DFT results

1. La8CoZn2 in C2/m, monoclinic: r2SCAN absolute value of eQV_zz/h at the zinc nucleus 8.30 MHz, position of the highest-frequency peak in the zinc NQR spectrum 2.40 MHz
2. C8H10N4O5 in P-1, triclinic: HSE06 calculated band gap 4.14 eV
3. C9H9Br3N2O3 in P-1: r²SCAN+rVV10 shifted to the HSE06 gap refractive index n for 589 nm light polarised at 47° to the c axis 1.56, index of refraction at 589 nm along a principal axis tilted 33° from b 1.89, index of refraction at 589 nm along a principal axis tilted 49° from a 1.96
4. ordered Sr0.5Ca0.5Pd2 in F-43m, cubic: r2SCAN Vzz at the Sr nucleus 0.00 ×10²¹ V/m², Vzz at the Ca nucleus 0.00 ×10²¹ V/m², Vzz at the Pd nucleus -11.2 ×10²¹ V/m², EFG asymmetry (Pd) 0.00, absolute value of eQV_zz/h at the palladium nucleus 178 MHz, position of the highest-frequency peak in the palladium NQR spectrum 53.5 MHz
5. Mg14ZnCoO16 in Pmmm, orthorhombic: r²SCAN+U E_f -2.85 eV/atom
6. La3TeS2 in P-3m1: r²SCAN+rVV10 average interband ε₂ between 800 and 2500 nm 19
7. Sr6PN2F3 in C2/m, monoclinic: r2SCAN m*_DOS (electrons) 0.39 m0, effective density of states at the conduction band edge at 300 K 6.1e+18 cm⁻³, splitting between the lowest and second-lowest conduction bands 1.59 eV, hole effective mass 5.8 m0, valence band DOS mass 5.2 m0, VB effective density of states at 300 K 3e+20 cm⁻³
8. Ca2PdSi2 in C2/m, monoclinic: r2SCAN E_f -0.72 eV/atom